Calculations on the neutral Zn vacancy (5-fold site) in Ga₅Zn₃Sr₂ [No. 115] (periodic cell with 30 atoms) with r2SCAN yield a density of states within about 0.4 eV of the Fermi level of 0.356 states/eV per atom.

Calculations on the neutral Ga vacancy (next to 2 P and 2 Sb) in ordered Ga₀.₅Al₀.₅P₀.₇₅Sb₀.₂₅ [No. 38] (periodic cell with 32 atoms) with r2SCAN yield a mean outward shift of the defect site's first shell of neighbours of -0.257 Å and a largest shift of a host atom of 0.492 Å.

Calculations on neutral antisite Cu on the Ti sublattice (next to 8 Al and 4 Ti) in Al₃Cu₂Ti₅ [No. 2] (30-atom supercell, referenced to the pure elements) with BEEF-vdW (remark: doubtful: it includes the strain energy of another functional's geometry) yield a defect formation energy of 0.66 eV.

With r2SCAN+rVV10, we obtain for SrNi3Si2 [P63/mmc] a density of states within about 0.4 eV of the Fermi level of 0.448 states/eV per atom.

Calculations on the (001) Pd₁₂Mo surface [No. 204] (3.7-Å-thick slab) with r2SCAN+SOC yield a density of states within about 0.2 eV of the Fermi level of 1.346 states/eV per atom.

With r2SCAN, we obtain for In₇TaPd₈ [No. 227] (large pair separation) a density of states within about 0.4 eV of the Fermi level of 0.473 states/eV per atom.

Calculations on the (001) Gd2S3-type Y₂O₃ surface (19.2-Å-thick slab) with r2SCAN+rVV10 yield a surface energy of 2.28 J/m². As measured, Y2O3 (cubic, Ia-3) has a mean surface energy of 1.66 J/m² (surface enthalpy).

Calculations on Pt₃Ti₂ [No. 63] with SG4 yield a density of states within about 0.2 eV of the Fermi level of 0.642 states/eV per atom.

Calculations on a neutral H interstitial in Sc2Pd2Ge3 [P21/m] (28-atom cell) with LDA yield a density of states within about 0.4 eV of the Fermi level of 0.442 states/eV per atom.

With HSE06, we obtain for the (001) TiNi martensite surface (13.9-Å-thick slab) (remark: doubtful: it includes the strain energy of another functional's geometry) a surface energy of 1.90 J/m².

Calculations on the (100) surface of Ga3N2P [C2] (5.1 Å film) with r2SCAN yield an ionization potential of 5.72 eV.

Calculations on the (101) Fe₂MnF₈ surface [No. 121] (8.7-Å-thick slab) with r2SCAN (remark: not the ground state) yield an ionization potential of 7.60 eV.

Calculations on Pb₄O₇Br [No. 1] (middle one of the dopant pairs) with PBEsol yield a theoretical gap between filled and empty levels of 0.000 eV.

Calculations on the (101̄0) V₂RuBaO₈ surface [No. 164] (4.8-Å-thick slab) with MACE-MPA-0 (machine-learned potential) yield a surface energy of 1.02 J/m².

Calculations on the neutral Pt vacancy (site 4 of 4) in Pt₉MnSc₂ [No. 123] (24-atom supercell, referenced to the pure elements) with PBEsol yield a defect formation energy of 1.85 eV.

Calculations on the (0001) Al₄Ir₃ surface [No. 166] (20.2-Å-thick slab) with PBEsol yield a surface energy of 1.74 J/m².

Calculations on Bi incorporated on the P sublattice in chalcopyrite MgGeP₂ (doped with 5% bismuth) with LDA yield a theoretical widest gap near the Fermi level of 1.288 eV and a theoretical gap between filled and empty levels of 1.288 eV. In experiments on undoped MgGeP2 (sphalerite, F-43m), the band gap is 2.0 eV.

With r2SCAN, we obtain for the (112̄0) BiRbF₆ surface [No. 148] (7.8-Å-thick slab) an electron affinity of 6.20 eV.

Calculations on a (001) slab of Al₄MoTi (thickness ≈ 12 Å, indexed as {001} in the underlying tetragonal cell) with PBEsol yield a work function of 4.30 eV.

With HSE06, we obtain for Rb2K2Mg4Bi3Sb [I4mm] a theoretical band gap of 1.14 eV.

With BEEF-vdW, we obtain for neutral antisite Ni on the Al sublattice (next to 6 Al, 2 Cu, 2 Ni and 4 Pt) in Al₆CuNi₃Pt₂ [No. 38] (24-atom supercell, referenced to the pure elements) (remark: doubtful: it includes the strain energy of another functional's geometry) a defect formation energy of 0.57 eV.

Calculations on the (010) ordered Cd₀.₈Hg₀.₂Se₀.₂Te₀.₈ surface [No. 8] (4.5-Å-thick slab) with HSE06 yield an ionization potential of 5.85 eV.

With r2SCAN, we obtain for neutral antisite S on the Pt sublattice (site 3 of 5) in ordered PtSSe₀.₆Te₀.₄ [No. 156] (45-atom supercell, referenced to the pure elements) (remark: doubtful: it includes the strain energy of another functional's geometry) a defect formation energy of 2.63 eV.

With HSE06, we obtain for the neutral Pd vacancy (next to 5 Pd, 8 Zn and 1 Zr) in Zn₅Pd₄Zr [No. 123] (periodic cell with 40 atoms) a density of states within about 0.4 eV of the Fermi level of 0.354 states/eV per atom.